Hf1 O6 Sb1 Sr2 (No. 14) by r²SCAN → reflectivity at 589 nm 9.020 %, refractive index n (λ = 589 nm) 1.858, imaginary part of the refractive index at 589 nm 0.020, refractive index n (λ = 193 nm) 2.932, imaginary part of the refractive index at 193 nm 0.566
FrCsMnF5 (Pmmm), on the lattice of FrRbMnF5 by GGA-PBEsol (remark: doubtful) → CBM effective mass 6.72 m₀
C1 O2 (No. 136), external pressure of 0.5 GPa by PBEsol+D3(BJ) → calculated minimum direct band gap 7.051 eV
Au4 Ba3 Sr1 (No. 156) by r²SCAN → E_f -0.7 eV atom⁻¹